Computed values

the reaction WHCl5* + H* → WCl5* + H2* on W(110); harmonic transition-state theory on RPBE//rev-vdW-DF2 (remark: only an estimate, as no saddle converged); log10(k_rev/s⁻¹) at 300 °C, per site at unit coverages -6.3
surface step cyclo[CH(SiI₂)CHCHCHCH]* → (Cp)* + SiI₂* on the Si-terminated C54-TiSi₂(111) surface; harmonic transition-state theory on optB88-vdW//rev-vdW-DF2 (remark: the same calculation in rev-vdW-DF2 missed its lab check on barriers; the surface itself rearranges); log10(k_rev/s⁻¹) at 300 °C, per site at unit coverages 8.3
step SiH₄* + Cl* → SiH₃* + HCl* on Mo(110) with a preadsorbed Cl coverage of 8.9 nm⁻², surface cell area 1.12 nm²; harmonic transition-state theory on r2SCAN+rVV10//rev-vdW-DF2 (remark: the same calculation in rev-vdW-DF2 missed its lab check on clean surfaces' barriers; the layer rearranges into a higher form than its reference, and a lower one may exist; a lower path, on which other bonds change too, may exist; only an estimate, as no saddle converged); log10(k_rev/s⁻¹) at 300 °C, per site at unit coverages 1.0
HCO* → CH* + O* on Si-precovered Co/Si-terminated CoSi(100) (13.7 Si/nm²), surface cell area 1.17 nm²; harmonic transition-state theory on RPBE//rev-vdW-DF2 (remark: the barrier may be far too high, as the path may not begin at the reactant's lowest pose); log10(k_rev/s⁻¹) at 300 °C, per site at unit coverages -9.2
the reaction Rh(C2H4)2* → Rh(C2H4)* + C2H4* on Rh(211); harmonic transition-state theory on RPBE//rev-vdW-DF2 (remark: the barrier may be too low, as DFT didn't follow the whole path; an earlier saddle may be higher); log10(k_rev/s⁻¹) at 300 °C, per site at unit coverages 2.5
reaction Al(Me-amd)(CH3)2* → Al(CH3)2* + Me-amd* on Ru(0001), Me-amd: N,N'-dimethylacetamidinate; harmonic transition-state theory on r2SCAN+rVV10//rev-vdW-DF2 (remark: the same calculation in rev-vdW-DF2 missed its lab check on barriers); log10(k_rev/s⁻¹) at 300 °C, per site at unit coverages 9.3; log₁₀ of the surface reaction probability per collision from the gas phase at 300 °C 0.0
the reaction Ti(cyclo[CCHCHCHCH])Cl3* → TiCl3* + cyclo[CCHCHCHCH]* on Al-terminated γ-TiAl(110); harmonic transition-state theory on RPBE//rev-vdW-DF2 (remark: may include the slab's own magnetism); log10(k_rev/s⁻¹) at 300 °C, per site at unit coverages 13.0
surface reaction CH₂CH* → CH₂C* + H* on the Si-terminated PtSi(011) surface (axes b < a < c); harmonic transition-state theory on r2SCAN+rVV10//rev-vdW-DF2 (remark: the same calculation in rev-vdW-DF2 missed its lab check on barriers; the surface itself rearranges); log10(k_rev/s⁻¹) at 300 °C, per site at unit coverages 1.8
the reaction CNH2* → CNH* + H* on Al-terminated Al3Ta(110); harmonic transition-state theory on r2SCAN+rVV10//rev-vdW-DF2 (remark: the same calculation in rev-vdW-DF2 missed its lab check on barriers; a lower minimum than the products' lies just after the saddle); log10(k_rev/s⁻¹) at 300 °C, per site at unit coverages 5.7
SiClI₃(ads) → SiI₃(ads) + Cl(ads) on Si-terminated tetragonal MoSi₂(112); harmonic transition-state theory on optB88-vdW//rev-vdW-DF2 (remark: the same calculation in rev-vdW-DF2 missed its lab check on barriers; the barrier may be far too high, as the path may not begin at the reactant's lowest pose; DFT didn't follow the whole path; an earlier saddle may be higher); log10(k_rev/s⁻¹) at 300 °C, per site at unit coverages 2.4; log₁₀ of the surface reaction probability per collision from the gas phase at 300 °C 0.0
carbon-depositing step CCC* → C2* + C* on mixed nickel/silicon-terminated NiSi(111); harmonic transition-state theory on rev-vdW-DF2 (remark: this method missed its lab check on barriers; the surface itself rearranges; a much lower path may exist); log10(k_rev/s⁻¹) at 300 °C, per site at unit coverages -2.7
reaction Al(hfac)I2* → Al(hfac)I* + I* on Al-terminated θ-CuAl2(001), hfac: hexafluoroacetylacetonate; harmonic transition-state theory on RPBE//rev-vdW-DF2 (remark: an earlier saddle may be higher); log10(k_rev/s⁻¹) at 300 °C, per site at unit coverages 11.9; log₁₀ of the surface reaction probability per collision from the gas phase at 300 °C 0.0
CH₂NH₂(ads) → CHNH₂(ads) + H(ads) on Si-terminated tetragonal WSi₂(112); harmonic transition-state theory on optB88-vdW//rev-vdW-DF2 (remark: the same calculation in rev-vdW-DF2 missed its lab check on barriers; the surface itself rearranges; the barrier may be too low, as DFT didn't follow the whole path); log10(k_rev/s⁻¹) at 300 °C, per site at unit coverages 4.9
the reaction NbI* + H* → Nb* + HI* on Si-terminated NbSi2(10-12); harmonic transition-state theory on optB88-vdW//rev-vdW-DF2 (remark: the same calculation in rev-vdW-DF2 missed its lab check on barriers; the surface itself rearranges); log10(k_rev/s⁻¹) at 300 °C, per site at unit coverages 12.0
surface reaction IrH(CO)₄(ads) + O(ads) → IrH(CO)₃(ads) + CO₂(ads) on Ir(111); harmonic transition-state theory on r2SCAN+rVV10//rev-vdW-DF2 (remark: the same calculation in rev-vdW-DF2 missed its lab check on barriers; only an estimate, as no saddle converged; a reactant or product has no intact minimum); log10(k_rev/s⁻¹) at 300 °C, per site at unit coverages 8.0
the reaction Ru(tmm)(CO)3* → Ru(tmm)(CO)2* + CO* on Al-terminated RuAl(100), tmm: trimethylenemethane; harmonic transition-state theory on r2SCAN+rVV10//rev-vdW-DF2 (remark: the same calculation in rev-vdW-DF2 missed its lab check on barriers; a bond is so stretched that an adsorbate may be little more than its pieces; DFT didn't follow the whole path); log10(k_rev/s⁻¹) at 300 °C, per site at unit coverages -5.0
dissociation step *Hf(NH₂)Cl₂ → *HfCl₂ + *NH₂ on the (100) facet of HfN terminated by both Hf and N; harmonic transition-state theory on optB88-vdW//rev-vdW-DF2 (remark: the same calculation in rev-vdW-DF2 missed its lab check on barriers; the program warned about an electronic state); log10(k_rev/s⁻¹) at 300 °C, per site at unit coverages 9.0
adsorbed SiH₄ + adsorbed Cl → adsorbed SiH₃ + adsorbed HCl on Si-terminated CoSi₂(111); harmonic transition-state theory on RPBE//rev-vdW-DF2 (remark: only an estimate, as no saddle converged); log10(k_rev/s⁻¹) at 300 °C, per site at unit coverages 8.0
reaction Al(C2H5)(EtCp)* → Al(EtCp)* + C2H5* on Al/Co-terminated CoAl(110); harmonic transition-state theory on r2SCAN+rVV10//rev-vdW-DF2 (remark: the same calculation in rev-vdW-DF2 missed its lab check on barriers; the slab's lower magnetic state isn't used); log10(k_rev/s⁻¹) at 300 °C, per site at unit coverages 2.5
reaction RhCl(PF3)2* + Si* → Rh(PF3)2* + SiCl* on Si-terminated MnP-type RhSi(011) (axes b < a < c); harmonic transition-state theory on r2SCAN+rVV10//rev-vdW-DF2 (remark: the same calculation in rev-vdW-DF2 missed its lab check on barriers); log10(k_rev/s⁻¹) at 300 °C, per site at unit coverages 6.6
surface decomposition of CH₃I* to CH₃* + I* on the Si termination of TaSi₂(101̄2); harmonic transition-state theory on r2SCAN+rVV10//rev-vdW-DF2 (remark: the same calculation in rev-vdW-DF2 missed its lab check on barriers; the surface itself rearranges); log10(k_rev/s⁻¹) at 300 °C, per site at unit coverages -8.6
surface reaction AlH(CH₃)₂Cl* + RhCl₂* ⟶ Al(CH₃)₂Cl* + RhHCl₂* on the Al/Rh-terminated RhAl(110) slab; harmonic transition-state theory on r2SCAN+rVV10//rev-vdW-DF2 (remark: the same calculation in rev-vdW-DF2 missed its lab check on barriers; close to its periodic image, so may depend on the cell's size; only an estimate, as no saddle converged; further bonds break past the saddle); log10(k_rev/s⁻¹) at 300 °C, per site at unit coverages 9.2
the reaction CH3CN* + O* → CH2CN* + OH* on Cu(111); harmonic transition-state theory on optB88-vdW//rev-vdW-DF2 (remark: the same calculation in rev-vdW-DF2 missed its lab check on barriers); log10(k_rev/s⁻¹) at 300 °C, per site at unit coverages 10.8
reaction O2* → 2 O* on Mo/N-terminated β-Mo2N(001); harmonic transition-state theory on optB88-vdW//rev-vdW-DF2 (remark: the same calculation in rev-vdW-DF2 missed its lab check on barriers; it probably has a faster way to split; no saddle, as the path falls straight to the products; a reactant or product has no intact minimum); log10(k_rev/s⁻¹) at 300 °C, per site at unit coverages -19.7